DFT results

RPBE run on a single V adatom on Al(100) (remark: the same calculation in r2SCAN+rVV10 missed its lab check on metal adatoms) finished: adsorption energy referenced to the isolated gas-phase atom (negative if bound) = -3.315 eV
r2SCAN+rVV10 run on single Sb adatom on H/Ru(0001) (θ_H = 1 ML in fcc hollows) (remark: not checked against measurements) finished: adsorption energy referenced to the isolated gas-phase atom (negative if bound) = -3.372 eV
RPBE run on Si adatom on W(211) (remark: not checked against measurements) finished: adsorption energy referenced to the isolated gas-phase atom (negative if bound) = -5.723 eV
PBEsol run on single W adatom on one pseudomorphic layer of Ru grown on Pt(111) (remark: the same calculation in r2SCAN+rVV10 missed its lab check on metal adatoms; the adatom is metastable, as it's lower once it enters or rearranges the surface; the added element's arrangement is assumed) finished: adsorption energy referenced to the isolated gas-phase atom (negative if bound) = -8.617 eV